Formula, Space group, Functional, Result, expt.
cubic Bi2Pt2O7, Fd-3m, r²SCAN, mass per unit volume 10.79 g/cm^3; decomposition energy ΔEd (compound minus competing phases) 11 meV/atom; atomisation energy per atom 4.23 eV atom⁻¹, -
tetragonal AcVO4, I41/a, r²SCAN, mass per unit volume 6.55 g/cm^3; decomposition energy ΔEd (compound minus competing phases) 27 meV/atom; atomisation energy per atom 6.53 eV atom⁻¹, -
trigonal NaTmF4, P3, r²SCAN, mass per unit volume 6.46 g/cm^3; decomposition energy ΔEd (compound minus competing phases) -41 meV/atom, -
monoclinic K12Pr10Se3S20, P2, r2SCAN+rVV10, mass per unit volume 3.61 g/cm^3; decomposition energy ΔEd (compound minus competing phases) 7 meV/atom, -
α-TiNBr, Pmmn, r2SCAN+rVV10, mass per unit volume 4.30 g/cm^3; decomposition energy ΔEd (compound minus competing phases) -47 meV/atom; atomisation energy per atom 5.37 eV atom⁻¹, -
rock salt YN, Fm-3m, r²SCAN, mass per unit volume 5.82 g/cm^3; atomisation energy per atom 6.42 eV atom⁻¹, "density 5.9 g/cm³ (cubic, theoretical density), cohesive energy 1197 kJ/mol (heats of formation)"
monoclinic InGa2Se4, Cc, r2SCAN+rVV10, mass per unit volume 5.02 g/cm^3; decomposition energy ΔEd (compound minus competing phases) 29 meV/atom; atomisation energy per atom 3.44 eV atom⁻¹, -
orthorhombic YNiC2, Amm2, r²SCAN, mass per unit volume 5.88 g/cm^3; decomposition energy ΔEd (compound minus competing phases) -66 meV/atom; atomisation energy per atom 6.43 eV atom⁻¹; total density of states (TDOS) at EF 0.27 per eV per atom, -
tetragonal LaZnSiH, P4/nmm, HSE06, mass per unit volume 5.74 g/cm^3; decomposition energy ΔEd (compound minus competing phases) 47 meV/atom, -
orthorhombic CaMnNCl, Pmmn, r²SCAN, mass per unit volume 3.52 g/cm^3; decomposition energy ΔEd (compound minus competing phases) 15 meV/atom; atomisation energy per atom 4.37 eV atom⁻¹, -
rhombohedral CaGe(BF4)Cl3, R-3, r2SCAN+rVV10, mass per unit volume 2.46 g/cm^3; decomposition energy ΔEd (compound minus competing phases) 67 meV/atom; atomisation energy per atom 4.57 eV atom⁻¹, -
tetragonal Cu2ZnGeTe4, I-42m, r²SCAN, mass per unit volume 5.92 g/cm^3; decomposition energy ΔEd (compound minus competing phases) 12 meV/atom; atomisation energy per atom 3.01 eV atom⁻¹; total density of states (TDOS) at EF 0.04 per eV per atom, "density 6.067 g/cm³ (stannite, 300 K, X-ray)"
trigonal CdSiTe3, P-31m, r2SCAN+D3, mass per unit volume 5.89 g/cm^3; decomposition energy ΔEd (compound minus competing phases) 96 meV/atom; total density of states (TDOS) at EF 0.79 per eV per atom, -
triclinic BeAl2SiO6, P-1, r²SCAN, mass per unit volume 3.63 g/cm^3; decomposition energy ΔEd (compound minus competing phases) 41 meV/atom; atomisation energy per atom 6.40 eV atom⁻¹, -
rhombohedral SrHfP2, R-3m, r2SCAN+rVV10, mass per unit volume 6.05 g/cm^3; atomisation energy per atom 5.34 eV atom⁻¹; total density of states (TDOS) at EF 0.098 per eV per atom, -
monoclinic Zn3TiVN5, P21, r²SCAN, mass per unit volume 5.19 g/cm^3; decomposition energy ΔEd (compound minus competing phases) 0 meV/atom; atomisation energy per atom 4.55 eV atom⁻¹, -
hexagonal TiBeSi, P-6m2, r²SCAN, mass per unit volume 3.73 g/cm^3; decomposition energy ΔEd (compound minus competing phases) 43 meV/atom; atomisation energy per atom 4.93 eV atom⁻¹; total density of states (TDOS) at EF 0.21 per eV per atom, -
monoclinic ZnBe2Se3, Cc, r2SCAN+rVV10, mass per unit volume 4.74 g/cm^3; decomposition energy ΔEd (compound minus competing phases) 12 meV/atom; atomisation energy per atom 3.82 eV atom⁻¹, -
Ni5Si3, Pbam, r²SCAN, mass per unit volume 7.36 g/cm^3; atomisation energy per atom 5.11 eV atom⁻¹; total density of states (TDOS) at EF 0.514 per eV per atom, -
monoclinic Th(TeO3)2, P21/c, r2SCAN+rVV10, mass per unit volume 6.81 g/cm^3; decomposition energy ΔEd (compound minus competing phases) -19 meV/atom; atomisation energy per atom 5.34 eV atom⁻¹, "Th(TeO3)2 (cubic): density 5.95 g/cm³ (X-ray density, powder X-ray diffraction)"
monoclinic Bi2Ti2O7, Cc, r²SCAN, mass per unit volume 7.28 g/cm^3; decomposition energy ΔEd (compound minus competing phases) 18 meV/atom; atomisation energy per atom 5.49 eV atom⁻¹, -
cubic Sn3S4, Pm-3m, r²SCAN, mass per unit volume 4.85 g/cm^3; decomposition energy ΔEd (compound minus competing phases) 228 meV/atom; atomisation energy per atom 3.35 eV atom⁻¹; total density of states (TDOS) at EF 0.46 per eV per atom, -
rhombohedral Sn3As4, R-3m, GGA-PBEsol, mass per unit volume 6.64 g/cm^3; decomposition energy ΔEd (compound minus competing phases) 31 meV/atom; total density of states (TDOS) at EF 0.27 per eV per atom, -
Sr2AgZn2V3O12, I41/acd, r²SCAN, mass per unit volume 4.94 g/cm^3; atomisation energy per atom 5.33 eV atom⁻¹, -